Simulation summary

BiSbSe$_3$ (#31), two-dimensional structure, 2 layers
functional: LDA
ionization potential (IP): 5.42 eV

ZnPbF6 (R-3), (11-20) surface, 13.1 Å film
functional: GGA-PBEsol
E$_{vac}$ − E$_{CBM}$: 7.35 eV